unsupported (111) nanosheet comprising 3 cationic layers of m-Hf0.5Zr0.5O2 (P21/c), Hf/Zr alternating plane by plane, after adsorption of 4 H2O per side per 49 Å² cell by r2SCAN+rVV10 (remark: not checked against measurements; sensitive to the arrangement of H) -> effective coordination number in cation layer 1 (counted from the face with the higher vacuum level) 6.6, effective coordination number in cation layer 2 (counted from the face with the higher vacuum level) 6.6, effective coordination number in cation layer 3 (counted from the face with the higher vacuum level) 6.7
substrate-free ZrO2 film with a thickness of 8 cation layers, cut parallel to the (011) plane of the polar Pca21 crystal, polarization along c, HCl adsorbed on both sides, 3 per side per 38 Å² surface cell by r2SCAN+rVV10 (remark: not checked against measurements; it may have no barrier to the lower form; only metastable) -> effective coordination number in cation layer 1 (counted from the polarization's positive face) 6.5, effective coordination number in cation layer 2 (counted from the polarization's positive face) 6.8, effective coordination number in cation layer 3 (counted from the polarization's positive face) 6.4, effective coordination number in cation layer 4 (counted from the polarization's positive face) 6.2, effective coordination number in cation layer 5 (counted from the polarization's positive face) 6.3, effective coordination number in cation layer 6 (counted from the polarization's positive face) 6.7
substrate-free HfO2 film with a thickness of 8 cation layers, cut parallel to the (011) plane of the polar Pca21 crystal, polarization along c, H2O adsorbed on both sides, 4 per side per 37 Å² surface cell by r2SCAN+rVV10 (remark: not checked against measurements) -> effective coordination number in cation layer 1 (counted from the polarization's positive face) 6.5, effective coordination number in cation layer 2 (counted from the polarization's positive face) 6.8, effective coordination number in cation layer 3 (counted from the polarization's positive face) 6.5, effective coordination number in cation layer 4 (counted from the polarization's positive face) 6.5, effective coordination number in cation layer 5 (counted from the polarization's positive face) 6.5, effective coordination number in cation layer 6 (counted from the polarization's positive face) 6.6